The (110) face of OsHfSi [Ima2] was studied in r2SCAN, where its surface energy equals 2.71 J/m2.
The (013) face of SnAu2Ag3 [Fddd] was studied in r2SCAN, where its surface energy equals 0.73 J/m2.
The (103) face of GaInZnTe4 [I-4] was studied in r2SCAN+rVV10, where its surface energy equals 0.53 J/m2.
The (100) face of CrNaP2S6 [P21/c] was studied in r2SCAN, where its surface energy equals 0.06 J/m2.
The (001) surface of Cd2SeS [I-42d] was studied in r2SCAN+rVV10, where its surface energy equals 0.65 J/m2.
The (110) surface of Fe5Ir3 [Cmmm] was studied in r2SCAN+rVV10, where its surface energy equals 3.03 J/m2.
Within r2SCAN+rVV10, the (310) face of Al2Sr2O5 [Ima2] (remark: may be polar) is found to have a surface energy of 2.08 J/m2.
Within r2SCAN, the (01-18) face of Hf4C3N [R-3m] is found to have a surface energy of 1.81 J/m2.
Within r2SCAN, the (211) face of Mo3W2Si3 [Ibam] is found to have a surface energy of 2.53 J/m2.
Within r2SCAN+rVV10, the (10-2) face of Bi5Sn2Na4 [P2/m] (remark: perhaps lowered by a distortion) is found to have a surface energy of 0.26 J/m2.
The (01-12) face of geikielite (TiMgO3) [R-3] was studied in r2SCAN, where its surface energy equals 1.34 J/m2.
Within r2SCAN+rVV10, the (112) face of SnPd2Ba2 [Immm] is found to have a surface energy of 0.75 J/m2.
The (011) surface of LaSiTe3 [P21/c] was studied in r2SCAN, where its surface energy equals 0.29 J/m2.
The (10-13) face of AlCr8Ta3 [P3m1] (treated as non-magnetic) was studied in r2SCAN, where its surface energy equals 3.27 J/m2.
The (121) face of BeCdSi2N4 [I-4] was studied in r2SCAN (remark: may be polar), where its surface energy equals 2.21 J/m2.
Within r2SCAN, the (113) surface of Pd8In2Te [P4/mmm] is found to have a surface energy of 1.11 J/m2.
The (01-15) face of InAsTe3 [R3m] was studied in r2SCAN+rVV10, where its surface energy equals 0.29 J/m2.
Within r2SCAN, the (10-10) face of HfSc [P-6m2] is found to have a surface energy of 1.65 J/m2.
Within r2SCAN, the (103) face of ZnNi3Ce2Si4 [P-4m2] is found to have a surface energy of 1.35 J/m2.
Within r2SCAN+rVV10, the (100) face of InBa3As3 [Pnma] is found to have a surface energy of 0.45 J/m2.
Within r2SCAN+rVV10, the (210) face of Zn2Hg2TeS3 [C2] is found to have a surface energy of 0.44 J/m2.
Within r2SCAN, the (11-1) face of Au2La5 [C2/c] is found to have a surface energy of 0.85 J/m2.
Within r2SCAN+U, the (01-12) face of PdNiF6 [R-3] is found to have a surface energy of 0.50 J/m2.
The (10-2) face of Zr4N [P2/m] was studied in r2SCAN, where its surface energy equals 1.80 J/m2.
Within r2SCAN, the (210) surface of TbMn4Si2 [P42/mnm] is found to have a surface energy of 1.75 J/m2.
Within r2SCAN, the (0001) surface of PtTe5 [P-3m1] is found to have a surface energy of 0.06 J/m2.
Within r2SCAN, the (11-1) face of Ga2Ag2TeS3 [C2] is found to have a surface energy of 0.38 J/m2.
Within r2SCAN+rVV10, the (10-12) surface of hexagonal InGaO3 [P63/mmc] is found to have a surface energy of 1.65 J/m2.
Within r2SCAN, the (120) face of AlInN2 [Pmc21] is found to have a surface energy of 1.81 J/m2.
The (131) surface of Sr7In3N2 [Cmmm] was studied in PBEsol, where its surface energy equals 0.63 J/m2.
Within r2SCAN, the (11-22) face of Pd3Mg2Sc3 [P63/mcm] is found to have a surface energy of 1.26 J/m2.
Within r2SCAN, the (10-10) face of In7Mg2 [P-31m] is found to have a surface energy of 0.44 J/m2.